Task: estimate the GGA-PBEsol result for the point defect Cu_Ag in AgLa₅Mg₄ (P4/mmm) (1-in-4 replacement).
Answer: density of states within about 0.4 eV of the Fermi energy 1.016 states/eV per atom

Task: estimate the r2SCAN+D3(BJ) result for SnSeS (Pc).
Answer: enthalpy of formation -0.41 eV atom⁻¹

Task: estimate the r2SCAN+D3(BJ)-ATM result for a (112̄0) slab of AgC₂GaV₄ (P6̄m2) (7.2 Å thick layer).
Answer: density of states within about 0.2 eV of the Fermi energy 0.733 states/eV per atom

Task: estimate the r²SCAN result for the (110) surface of PdPt3Ge2 (Pmc21) (9.9 Å film).
Answer: surface formation energy 1.29 J m-2

Q: What does rMS-RPBEl give for a (100) slab of AgLa₂Sn₂ (P4/mbm) (15.2 Å thick layer)?
A: The vacuum work function is 2.59 eV.

Task: estimate the HSE result for a neutral Ti vacancy (site 2 of 2) in MgZrTiO5 (Cm) (48-atom cell).
Answer: calculated largest gap near E_F 2.443 eV, calculated energy gap between occupied and unoccupied states 2.443 eV, total spin moment per cell 2 μB and maximum site-projected spin moment 0.626 μB

Task: estimate the LDA result for a (112̄0) slab of Co₂Ni₇ (P3̄1m) (4.2 Å thick layer).
Answer: vacuum work function 4.90 eV

Q: What does PBEsol+D3(BJ) give for Au₂BaBi₄ (P4₂/mnm)?
A: The density of states within about 0.4 eV of the Fermi energy is 0.451 states/eV per atom.

Q: What does r²SCAN give for the point defect Pb_Sb in GeHf₂Sb (R3m) (1-in-13 replacement)?
A: The substitutional energy is 1.59 eV.

Task: estimate the r2SCAN+D3(BJ) result for the neutral point defect Ga_Pt in GaMg₂O₆Pt (R3) (40-atom simulation cell, with respect to the elemental phases).
Answer: defect formation energy -1.88 eV

Q: What does WC give for a (101̄0) slab of Hg₂U (P6/mmm) (17.6 Å thick layer)?
A: The density of states within about 0.2 eV of the Fermi energy is 1.739 states/eV per atom, the spin polarisation near the Fermi level is 57.16 % and the maximum site-projected spin moment is 2.736 μB.

Q: What does r²SCAN give for Zn substituting for Al (site 5 of 5) in CoNiCu3Al5 (P4mm) (1 in 20)?
A: The substitutional energy is 0.44 eV.

Task: estimate the MACE-MPA-0 (machine-learned potential) result for Ni₂PdV₄ (Cmmm).
Answer: volume 12.9 Å3/atom

Q: What does SG4 give for a (110) slab of BiInRh (F4̄3m) (20.5 Å thick layer)?
A: The vacuum work function is 4.19 eV.

Q: What does HSEsol give for ordered Ba₀.₂₅Sr₀.₇₅Se₀.₂₅Te₀.₇₅ (Amm2)?
A: The hole effective mass (harmonic mean over directions) is 0.386 m₀.

Task: estimate the MS-B86bl result for a (001) slab of CIn₂Ti₄ (I4₁/amd) (6.4 Å thick layer).
Answer: density of states within about 0.2 eV of the Fermi energy 0.914 states/eV per atom

Q: What does r²SCAN give for the (101) surface of rutile MoO2 (P42/mnm) (10.4 Å film)?
A: The magnetic moment per atom is 0.67 μB/atom.

Task: estimate the HSE result for the point defect Te_Al in chalcopyrite copper aluminium diselenide (I4̄2d) (1-in-8 replacement) (remark: doubtful: the run may have ended in a false, metastable or unconverged electronic or spin state).
Answer: calculated largest gap near E_F 0.846 eV, calculated energy gap between occupied and unoccupied states 0.000 eV, total spin moment per cell 0.000 μB and maximum site-projected spin moment 0.000 μB
Measurements on undoped CuAlSe2 (I-42d) find a band gap of 2.7 eV.

Task: estimate the r²SCAN result for the neutral point defect V_Hf in Ca₂HfN₄Ta (P2/m) (32-atom simulation cell, with respect to the elemental phases).
Answer: defect formation energy 4.62 eV

Task: estimate the r²SCAN result for Ge substituting for P (site 7 of 7) in In4Ga3P7 (R3m) (1 in 21).
Answer: a 4.034 Å, c 69.97 Å, average nearest-neighbor distance at the 4-coordinate dopant site 2.565 Å and relative change in volume per atom 0.463 %

Q: What does r²SCAN give for the neutral point defect V_Sn (next to 3 Ge and 1 Sn) in Ge₇Si₂Sn₃ (C2) (36 atoms/cell)?
A: The average outward displacement of the defect's nearest neighbors is -0.352 Å and the greatest distance moved by any host atom is 0.737 Å.

Task: estimate the GGA-PBEsol result for BrCuO₂ (R3̄m) (remark: doubtful).
Answer: enthalpy of formation -0.30 eV atom⁻¹

Task: estimate the HSE result for the point defect Na_Ta in Ba₂LaO₆Ta (R3̄) (1-in-4 replacement).
Answer: calculated largest gap near E_F 2.892 eV, calculated energy gap between occupied and unoccupied states 0.000 eV and maximum site-projected spin moment 0.501 μB

Q: What does HSE give for MgNi₂Te₃ (P6₃22)?
A: The calculated bandgap energy is 0.00 eV.